4H-SiC (P63mc) with Tl on 2.78% of the C sites (1.3×10²¹ cm⁻³), periodic array of neutral dopants, site beside 4 Si (hexagonal), at the undoped r2SCAN lattice, site symmetry 3m, no spin-orbit coupling by TASK on r²SCAN geometries (remark: not checked against measurements; another form is close in energy, and other methods may prefer it) → shift on doping of the lowest level into which the valence band edge splits (majority spin) -0.187 eV, spectral weight of the lowest level into which the valence band edge splits (majority spin) 81 %, shift on doping of the second-lowest level into which the valence band edge splits (majority spin) 2.176 eV, spectral weight of the second-lowest level into which the valence band edge splits (majority spin) 10 %
MgZnO2 (Pmc2₁) with 12.5% Hf substitution for Mg (2.6×10²¹ cm⁻³), ordered alloy host, neutral periodic dopants, undoped r2SCAN lattice kept, Wyckoff site symmetry m, no SOC by TASK on r²SCAN geometries (remark: not checked against measurements; the host is distorted throughout the cell) → shift on doping of the lowest level into which the valence band edge splits -0.463 eV, spectral weight of the lowest level into which the valence band edge splits 30 %, shift on doping of the second-lowest level into which the valence band edge splits -0.025 eV, spectral weight of the second-lowest level into which the valence band edge splits 43 %